Calculations on BaGaPt₂ [P6₃/mmc, no. 194] with r2SCAN yield a Ba 5d PDOS at E_F (states/eV/Ba atom) of 0.31, a Pt 5d PDOS at E_F (states/eV/Pt atom) of 0.23, a Ga 4s PDOS at E_F (states/eV/Ga atom) of 0.065 and a Ga 4p PDOS at E_F (states/eV/Ga atom) of 0.42.
With r2SCAN, we obtain for IrNb₆Rh₅ [Immm, no. 71] a Nb 4d PDOS at E_F (states/eV/Nb atom) of 0.96, a Rh 4d PDOS at E_F (states/eV/Rh atom) of 0.42 and an Ir 5d PDOS at E_F (states/eV/Ir atom) of 0.38.
With r2SCAN, we obtain for BIr₂ [P6₃/mmc, no. 194] an Ir 5d PDOS at E_F (states/eV/Ir atom) of 0.80 and a B 2p PDOS at E_F (states/eV/B atom) of 0.10.
With r2SCAN, we obtain for F₈LiZn₃ [Cm, no. 8] a Zn 3d PDOS at E_F (states/eV/Zn atom) of 0.35 and a F 2p PDOS at E_F (states/eV/F atom) of 0.25.
With r2SCAN, we obtain for Ni₅RuTi₆ [C2/m, no. 12] a Ti 3d PDOS at E_F (states/eV/Ti atom) of 0.80, a Ni 3d PDOS at E_F (states/eV/Ni atom) of 0.48 and a Ru 4d PDOS at E_F (states/eV/Ru atom) of 0.23.
With r2SCAN, we obtain for Ga₂NiPt₂ZnZr₃ [Amm2, no. 38] a Zr 4d PDOS at E_F (states/eV/Zr atom) of 0.52, a Ni 3d PDOS at E_F (states/eV/Ni atom) of 0.34, a Pt 5d PDOS at E_F (states/eV/Pt atom) of 0.15, a Zn 3d PDOS at E_F (states/eV/Zn atom) of 0.008, a Ga 4s PDOS at E_F (states/eV/Ga atom) of 0.022 and a Ga 4p PDOS at E_F (states/eV/Ga atom) of 0.30.
With r2SCAN, we obtain for CGaTi₂ [R3̄m, no. 166] a Ti 3d PDOS at E_F (states/eV/Ti atom) of 0.48, a Ga 4s PDOS at E_F (states/eV/Ga atom) of 0.020, a Ga 4p PDOS at E_F (states/eV/Ga atom) of 0.18 and a C 2p PDOS at E_F (states/eV/C atom) of 0.038.
Calculations on CuGe₃Y₂ [Pmm2, no. 25] with r2SCAN yield an Y 4d PDOS at E_F (states/eV/Y atom) of 0.70, a Cu 3d PDOS at E_F (states/eV/Cu atom) of 0.080, a Ge 4s PDOS at E_F (states/eV/Ge atom) of 0.043 and a Ge 4p PDOS at E_F (states/eV/Ge atom) of 0.15.
With r2SCAN+rVV10, we obtain for Ag₂PSe₅ [P1, no. 1] an Ag 4d PDOS at E_F (states/eV/Ag atom) of 0.20, a P 3p PDOS at E_F (states/eV/P atom) of 0.090 and a Se 4p PDOS at E_F (states/eV/Se atom) of 0.38.
With r2SCAN+U, we obtain for Rb5UO5 [C2/m] a U 6d PDOS at E_F (states/eV/U atom) of 0.001, a U 5f PDOS at E_F (states/eV/U atom) of 0.015 and an O 2p PDOS at E_F (states/eV/O atom) of 0.008.
Calculations on Bi₅In₇Sn [Cm, no. 8] with r2SCAN+rVV10 yield an In 5s PDOS at E_F (states/eV/In atom) of 0.096, an In 5p PDOS at E_F (states/eV/In atom) of 0.31, a Sn 5s PDOS at E_F (states/eV/Sn atom) of 0.097, a Sn 5p PDOS at E_F (states/eV/Sn atom) of 0.34, a Bi 6s PDOS at E_F (states/eV/Bi atom) of 0.046 and a Bi 6p PDOS at E_F (states/eV/Bi atom) of 0.41.
With r2SCAN, we obtain for Al₃La [Cmcm, no. 63] a La 5d PDOS at E_F (states/eV/La atom) of 0.29, a La 4f PDOS at E_F (states/eV/La atom) of 0.060 and an Al 3p PDOS at E_F (states/eV/Al atom) of 0.13.